Calculated properties

Formula  Space group  Case  Functional  Result  experiment
Fe3MnPb4  R3  -  PBEsol  density 11.63 g/cm³; mean distance to the nearest neighbour 2.642 Å; lattice constant a 7.939 Å; lattice constant c 8.248 Å; mean distance from the Pb site to its 13 nearest neighbours 3.103 Å  -
As2BiCd4K4Sb  I4mm  -  r²SCAN  density 4.967 g/cm³; mean distance to the nearest neighbour 3.091 Å; lattice constant a 6.667 Å; lattice constant c 16.34 Å; mean distance from the Cd site to its 4 nearest neighbours 2.912 Å  -
BrHILa  P-3m1  -  r2SCAN+D3(BJ)  density 5.202 g/cm³; mean distance to the nearest neighbour 2.777 Å; lattice constant a 4.158 Å; lattice constant c 14.78 Å; mean distance from the La site to its 3 nearest neighbours 2.401 Å  -
Ge6HfSe8  R-3  -  r2SCAN+rVV10  density 5.301 g/cm³; mean distance to the nearest neighbour 2.551 Å; lattice constant a 9.157 Å; lattice constant c 16.12 Å; mean distance from the Hf site to its 6 nearest neighbours 2.688 Å  -
OsTa3  Pm-3n  -1.5% uniaxial strain parallel to [110]  r²SCAN  density 17.98 g/cm³; mean distance to the nearest neighbour 2.634 Å; shortest distance from Ta to its first shell of neighbours 2.563 Å; longest distance from Ta to its first shell of neighbours 3.169 Å; mean transverse strain 0.504 %  -
Ga4S3Te  Pm  P1 ordering, 39% unlike pairs  rev-vdW-DF2  density 4.301 g/cm³; mean distance to the nearest neighbour 2.402 Å; lattice constant a 6.452 Å; lattice constant b 3.752 Å; lattice constant c 8.289 Å; β of the conventional cell 104.8 °  -
Ge3Mg6Si  Immm  -  r²SCAN  density 3.338 g/cm³; mean distance to the nearest neighbour 2.650 Å; lattice constant a 8.072 Å; lattice constant b 9.815 Å; lattice constant c 9.840 Å  -
CsI3Ta  P63/mmc  -  r²SCAN  density 5.912 g/cm³; mean distance to the nearest neighbour 3.091 Å; lattice constant a 8.886 Å; lattice constant c 5.705 Å; mean distance from the I site to its 2 nearest neighbours 2.917 Å  -
O2S  I41/amd  -  r2SCAN+D3(BJ)  density 3.300 g/cm³; mean distance to the nearest neighbour 1.877 Å; lattice constant a 3.884 Å; lattice constant c 8.548 Å; shortest distance from S to another atom 1.877 Å  O2S (phase not stated): density 1.9 g/cm³
Ga2SeTe  P63mc  -  HSE06+D3  density 5.136 g/cm³; mean distance to the nearest neighbour 2.506 Å; lattice constant a 3.923 Å; lattice constant c 16.79 Å; mean distance from the Ga site to its 4 nearest neighbours 2.536 Å  -
Mg5Y  C2/m  -  r²SCAN  density 2.384 g/cm³; mean distance to the nearest neighbour 3.096 Å; lattice constant a 11.83 Å; lattice constant b 3.724 Å; lattice constant c 6.987 Å; β of the conventional cell 107.8 °  -
cubic LaO3Sc  -  -  r²SCAN  density 5.770 g/cm³; mean distance to the nearest neighbour 2.196 Å; lattice constant a 4.056 Å; mean distance from the Sc site to its 6 nearest neighbours 2.028 Å  LaO3Sc (perovskite, Pnma): density 5.786 g/cm³ (from unit-cell volume)
Cd3Sn2S2Te3  R3m  -  r²SCAN  density 6.400 g/cm³; mean distance to the nearest neighbour 2.924 Å; lattice constant a 4.222 Å; lattice constant c 51.52 Å; mean distance from the Cd site to its 6 nearest neighbours 2.929 Å  -
BiFeNbO6Sr  R3  -  HSE06  density 6.742 g/cm³; mean distance to the nearest neighbour 2.058 Å; lattice constant a 5.776 Å; lattice constant c 13.84 Å; mean distance from the Nb site to its 6 nearest neighbours 2.009 Å  -
AgCuInSn  Pmm2  -  PBEsol  density 8.463 g/cm³; mean distance to the nearest neighbour 2.760 Å; lattice constant a 4.198 Å; lattice constant b 6.025 Å; lattice constant c 6.283 Å; mean distance from the Sn site to its 12 nearest neighbours 3.175 Å  -
Al4As3In2Sb3  P3m1  -  r²SCAN  density 4.610 g/cm³; mean distance to the nearest neighbour 2.591 Å; lattice constant a 4.262 Å; lattice constant c 21.25 Å; mean distance from the In site to its 4 nearest neighbours 2.710 Å  -
AgIn2LiTe4  I-4  -  r²SCAN  density 5.273 g/cm³; mean distance to the nearest neighbour 2.778 Å; lattice constant a 6.503 Å; lattice constant c 12.73 Å; mean distance from the Li site to its 4 nearest neighbours 2.760 Å  -
Co5Rh  C2/m  -  PBEsol  density 9.958 g/cm³; mean distance to the nearest neighbour 2.443 Å; lattice constant a 8.280 Å; lattice constant b 2.522 Å; lattice constant c 6.998 Å; β of the conventional cell 114.9 °  -
defect pyrochlore KO3Ta  -  -  r²SCAN  density 5.989 g/cm³; mean distance to the nearest neighbour 2.137 Å; lattice constant a 10.59 Å; mean distance from the K site to its 6 nearest neighbours 2.722 Å  KO3Ta (cubic perovskite, Pm-3m): density 7.022 g/cm³ (calculated from crystal structure)
CaCu2O3  Cmmm  -  PBEsol  density 5.065 g/cm³; mean distance to the nearest neighbour 1.988 Å; lattice constant a 3.869 Å; lattice constant b 11.32 Å; lattice constant c 3.222 Å; mean distance from the Ca site to its 8 nearest neighbours 2.492 Å  -
AlCd3Pt4  I4/mmm  -  r²SCAN  density 14.52 g/cm³; mean distance to the nearest neighbour 2.766 Å; lattice constant a 4.170 Å; mean distance from the Pt site to its 13 nearest neighbours 2.907 Å  -
Mg2Rh4Si3SnY2  C2/m  -  r²SCAN  density 6.599 g/cm³; mean distance to the nearest neighbour 2.586 Å; lattice constant a 13.52 Å; lattice constant b 8.483 Å; lattice constant c 9.951 Å; β of the conventional cell 132.1 °  -
GaNaNi2  P63/mmc  -  PBEsol  density 4.819 g/cm³; mean distance to the nearest neighbour 2.463 Å; lattice constant a 4.058 Å; lattice constant c 10.15 Å; mean distance from the Na site to its 2 nearest neighbours 2.786 Å  -
Nb2Rh2GaBi  I-42d  -  HSE06  density 9.831 g/cm³; mean distance to the nearest neighbour 2.576 Å; lattice constant a 6.102 Å; lattice constant c 12.16 Å; mean distance from the Rh site to its 8 nearest neighbours 2.640 Å  -
Hf3Zr2TiCu6  Cmm2  -  r²SCAN  density 9.633 g/cm³; mean distance to the nearest neighbour 2.649 Å; lattice constant a 4.586 Å; lattice constant b 13.79 Å; lattice constant c 6.251 Å; mean distance from the Cu site to its 14 nearest neighbours 2.907 Å  -
BaAg2GeSi  I4mm  -  PBEsol  density 7.022 g/cm³; mean distance to the nearest neighbour 2.710 Å; lattice constant a 4.527 Å; lattice constant c 10.47 Å; mean distance from the Ba site to its 16 nearest neighbours 3.445 Å  -
Pd3W  P4/mmm  -  r²SCAN  density 13.85 g/cm³; mean distance to the nearest neighbour 2.740 Å; lattice constant a 2.764 Å; lattice constant c 7.898 Å; mean distance from the Pd site to its 12 nearest neighbours 2.784 Å  -
Co3Ni3Ru2Ta2Ti2  P1  -  r²SCAN  density 10.77 g/cm³; mean distance to the nearest neighbour 2.446 Å; lattice constant a 4.721 Å; lattice constant b 4.725 Å; lattice constant c 8.518 Å  -
Al5As3PSb  C2  C2 ordering, 50% unlike pairs  HSE06  density 3.609 g/cm³; mean distance to the nearest neighbour 2.461 Å; lattice constant a 5.738 Å; lattice constant b 28.64 Å; lattice constant c 5.738 Å; β of the conventional cell 90.01 °  -
SrEu2Al6Ge6  P-31m  -  PBEsol  density 5.022 g/cm³; mean distance to the nearest neighbour 2.639 Å; lattice constant a 7.299 Å; lattice constant c 7.089 Å; mean distance from the Sr site to its 6 nearest neighbours 3.079 Å  -
C4MoNb3V2  P3m1  -  PBEsol  density 7.291 g/cm³; mean distance to the nearest neighbour 2.100 Å; lattice constant a 3.039 Å; lattice constant c 14.94 Å; mean distance from the V site to its first shell of neighbours 2.070 Å  -
Ga6PSb5  Pmmm  -  PBEsol  density 6.856 g/cm³; mean distance to the nearest neighbour 2.940 Å; lattice constant a 3.190 Å; lattice constant b 7.269 Å; lattice constant c 11.05 Å; mean distance from the Ga site to its first shell of neighbours 3.126 Å  -